According to r²SCAN, TaVC2 in P-6m2 has a mass density of 8.921 g cm⁻³, a mean NN distance of 2.074 Å, a lattice parameter a of 3.593 Å, a lattice parameter c of 4.261 Å and a mean distance between the vanadium site and the 4 closest atoms of 2.088 Å.